First-principles data

NbSbP₂O₁₀ (#99), biaxial ε_∥ = +1.6%, (001) plane by PBEsol (remark: without LO-TO splitting) -> highest phonon wavenumber at q = 0 (without LO–TO splitting) 1103 cm^-1
GaCd₂AgO₄ (#121) by r2SCAN+rVV10 -> ΔE_f -1.3 eV per atom
ordered ZnS₀.₅Te₀.₅ (#156) by PBEsol (remark: doubtful: the gap is so narrow that the bands may be inverted) -> effective mass of electrons 0.12 m₀
Mn2AlPd9 (P-3m1) by r²SCAN -> DOS near E_F (about ±0.4 eV) 0.733 states/eV per atom, spin polarisation of the electronic states near the Fermi level -10.93 %, maximum zone-centre phonon frequency ω_max of the modelled cell 234.6 cm^-1, highest spin magnetic moment among all atomic sites 4.252 μ_B, mixing energy relative to MnPd₃ and AlPd₃ in the Pm-3m structure 0.982 meV/atom
LiNaCsSb (#160) by HSE06 -> average volume per atom 38 Å3/atom
ordered Hf₀.₅Zr₀.₅SnO₄ (#5) by r²SCAN -> density 7.710 g/cm³, average distance from each atom to its closest neighbor 2.027 angstrom, cell length a 6.842 angstrom, unit-cell parameter b 10.58 angstrom, c 5.054 angstrom, angle β between the conventional lattice vectors a and c 131.6 deg
Y2AsO2 (I4/mmm) by optB88-vdW -> DOS near E_F (about ±0.2 eV) 0.165 states/eV per atom
CdBeGeS₂O₂ (#5) by r2SCAN+D3(BJ) -> ⟨ε_∞⟩ 4.791, orientationally averaged refractive index in the long-wavelength limit 2.189